Simulation summary

When one NH3 molecule in bond-switching model of amorphous SiO$_{2}$ at normal density (one amorphous cell, at its Si7O7 ring bottleneck, nearest atom 1.94 Å from the center in the gas-free matrix, minimum penetrant–matrix distance H–O 1.79 Å) is calculated with r²SCAN on r²SCAN+rVV10 geometries (remark: not checked against measurements; the glass is a bond-switching model), the permeation barrier (highest point on the lowest-barrier path through the glass, relative to the free gas) is 0.53 eV and the E$_{a}$ for diffusion (highest transition state on the easiest route through the glass vs. the most stable site) is 1.10 eV.